{"compound": "threefold-coordinated Si with two O and one Si neighbours and an unpaired dangling bond, near the SiO2/Si(001) interface (model 2)", "system": "0.9 Å into the amorphous SiO2 from interface 1, total charge 0, reaction: Si-H → bare Si + H in a nearby bond", "method": "RPBE", "remark": "one path at one site in one model; the climb out of an intermediate well exceeds this barrier; more than one step, with one saddle converged; the same calculation in HSE06 missed its lab check", "reverse barrier [eV]": 0.37}
{"compound": "amorphous SiO2 with 1.4 free OH per nm²", "system": "etch step (*O)SiF3 + HF(g) → *OH + SiF4(g) (HF breaking the last Si-O back bond, with a neighbouring group of the surface as the proton's relay; once the site has reacted with 2 HF), at the Si that starts bonded to F at 1.56, F at 1.57, F at 1.58 and O at 1.59 Å, whose 1.59 Å bond breaks, 1.45 nm² cell", "method": "HSE06-D3(BJ)//r²SCAN+rVV10", "remark": "r2SCAN+rVV10 missed its lab check on barriers; a higher saddle may lie on the way; one patch of a glass that a learned potential made; one site of one small amorphous model; the saddle covers only a later part of the step; the saddle covers only part of the step; the surface is metastable, as it has a lower form", "backward barrier from the surface-bound products [eV]": 1.84}